Simulation summary

compound; space group; theory; density of states within about 0.4 eV of the Fermi level [states/eV per atom]
Mg-Hg compound Mg5Hg; No. 10; DFT (PBEsol); 0.354